## c-Si, C_Si-Nᵢ associate, charge +1, Cs symmetry, atom: the defect's N, with 3 Si as neighbours
DFT (r2SCAN) results
on-site force constant (stiffest axis, with all other atoms held): 30.5 eV/Å²
on-site force constant (middle axis, with all other atoms held): 23.7 eV/Å²
on-site force constant (softest axis, with all other atoms held): 4.23 eV/Å²

## quartz (SiO₂) [P3₂21], Zr_Si-Oᵢ associate, charge -1, C1 symmetry, atom: the defect's O, with 1 Si, 1 O and 1 Zr as neighbours
DFT (r2SCAN) results
on-site force constant (stiffest axis, with all other atoms held): 17.4 eV/Å²
on-site force constant (middle axis, with all other atoms held): 15.3 eV/Å²
on-site force constant (softest axis, with all other atoms held): 5.35 eV/Å²

## beta-Si₃N₄ [P6₃/m], B_Si-Hᵢ associate, charge 0, C1 symmetry, atom: the defect's H, with 1 N as neighbours
DFT (r2SCAN) results
on-site force constant (stiffest axis, with all other atoms held): 43.2 eV/Å²
on-site force constant (middle axis, with all other atoms held): 4.82 eV/Å²
on-site force constant (softest axis, with all other atoms held): 1.00 eV/Å²
harmonic zero-point energy with H less that with D: 88 meV

## alpha-Al₂O₃, C_O-Zr_Al associate, charge -1, C1 symmetry, atom: the defect's C, with 3 Al and 1 Zr as neighbours
DFT (r2SCAN) results
on-site force constant (stiffest axis, with all other atoms held): 42.4 eV/Å²
on-site force constant (middle axis, with all other atoms held): 30.2 eV/Å²
on-site force constant (softest axis, with all other atoms held): 15.9 eV/Å²